{"formula": "gaseous IrO2H2", "case": "name: dihydridodioxoiridium", "xc": "PBE0-D3(BJ)//ωB97X-D3(BJ)", "remark": "not checked against measurements", "VIE [eV]": 9.72, "IP_ad [eV]": 9.36, "EA (vertical) [eV]": 1.45}
{"formula": "LuOs₂", "sg": "P6₃/mmc", "case": "r2SCAN structure", "xc": "PBEsol", "ballistic conductance per unit area across the (0001) plane [×10¹⁵ S/m²]": 0.938, "ballistic conductance per unit area across the (101̄0) plane [×10¹⁵ S/m²]": 0.532, "ballistic conductance per unit area across the (112̄0) plane [×10¹⁵ S/m²]": 0.543, "ballistic conductance per unit area across the (101̄1) plane [×10¹⁵ S/m²]": 0.699}
{"formula": "a-In-Zn-O (cation ratio In:Zn = 1:5)", "case": "O atom (bonded to 4 Zn; 3.68 Å from the defect) at interstitial H (charge -1; as H on metal; nearest metals Zn at 1.6 Å, In at 2.1 Å, Zn at 2.6 Å, Zn at 3.2 Å and Zn at 3.2 Å)", "xc": "HSE06 on r²SCAN geometries", "remark": "such values missed their lab check; a learned potential made the glass; usually not the lowest form at this charge", "¹⁷O C_Q [MHz]": -1.70}
{"formula": "amorphous SiO2 with 4.1 OH per nm²", "case": "reaction O-[C8H11O2Si]* + HfCp(NMe2)3 → O-Hf(C5H5)(NMe2)2* + [C8H11O2Si]NMe2 (HfCp(NMe2)3 = (cyclopentadienyl)tris(dimethylamido)hafnium) at a full inhibitor layer of trimethoxy(phenyl)silane (bound by SiPh(OMe)3 + H* → SiC8H11O2* + CH4O; 2.1 per nm²), 1.45 nm² cell", "xc": "r²SCAN+rVV10", "remark": "not checked against measurements; one patch of a glass that a learned potential made; the slab has a lower form", "transition-state energy referenced to the reactants at infinite separation [eV]": 1.59, "activation energy from the adsorbed state [eV]": 2.37, "reaction energy with the products still adsorbed, referenced to the separated reactants [eV]": 0.73, "energy of the separated products relative to the separated reactants [eV]": -0.16}
{"formula": "non-crystalline Ga₂O₃", "case": "O atom (bonded to 3 Ga; 2.92 Å from the defect) at interstitial H (charge -1; as H on metal; nearest metals Ga at 1.7 Å, Ga at 1.8 Å, Ga at 2.6 Å, Ga at 3.2 Å and Ga at 3.4 Å)", "xc": "HSE06 on r²SCAN geometries", "remark": "such values missed their lab check; a learned potential made the glass; usually not the lowest form at this charge", "¹⁷O C_Q [MHz]": 6.66}
{"formula": "IrCl(CO)₃ + Al → Ir(CO)₃ + AlCl (all species adsorbed on Al/Ir-terminated IrAl(110))", "xc": "optB88-vdW//rev-vdW-DF2", "remark": "the same calculation in rev-vdW-DF2 missed its lab check; only an estimate, as no saddle converged", "barrier height from the separately adsorbed reactants [eV]": 0.02}
{"formula": "amorphous Si4O5N2", "case": "reaction Si-N + HF → Si-F + H-N of one molecule with one Si-N bond, at one 1.84 Å bond picked for a low product, with the attacked Si bonded to 3 O and 1 N, and the leaving N to 3 Si at angles of 110° and 142° to the bond", "xc": "r²SCAN+rVV10", "remark": "this method missed its lab check on reaction energies; a learned potential made the glass", "reaction free energy (25 °C, 1 bar of each gas) [eV]": -2.33, "reaction free energy (400 °C, 1 bar of each gas) [eV]": -1.74, "reaction free energy (900 °C, 1 bar of each gas) [eV]": -0.98}
{"formula": "(Mg, Ti)-codoped w-AlN with Mg on 8.33% and Ti on 8.33% of cation sites", "case": "(0001) film at 0% biaxial strain, one quasi-random Al40Mg4Ti4N48 cell", "xc": "r²SCAN+rVV10", "mean Z*⊥(Al), perpendicular to c [e]": 2.58, "mean Z*33 of Al (3 ∥ c) [e]": 2.74, "mean Z*⊥(Mg), perpendicular to c [e]": 1.82, "mean Z*33 of Mg (3 ∥ c) [e]": 2.12, "mean Z*⊥(Ti), perpendicular to c [e]": 3.40, "mean Z*33 of Ti (3 ∥ c) [e]": 3.86}